{"compound": "RuAl", "space_group": "Pm3̄m", "system": "[210] tensile deformation with full transverse and shear relaxation", "method": "r²SCAN", "bond length d of the most stretched Ru–Ru pair at a tensile strain of 0% [Å]": 2.981, "bond length d of the most stretched Ru–Ru pair at a tensile strain of 1% [Å]": 3.006, "bond length d of the most stretched Ru–Ru pair at a tensile strain of 2.5% [Å]": 3.045, "bond length d of the most stretched Ru–Ru pair at a tensile strain of 5% [Å]": 3.111, "bond length d of the most stretched Ru–Ru pair at a tensile strain of 7.5% [Å]": 3.177, "bond length d of the most stretched Ru–Ru pair at a tensile strain of 10% [Å]": 3.244}